Computed values

| Crystal | Symmetry | System | Theory | Surface formation energy [J m⁻²] |
|---|---|---|---|---|
| (100) Ti2Cu3Al surface | Cmmm, no. 65 | 8.3 Å thick film | EAM (force field) | 1.43 |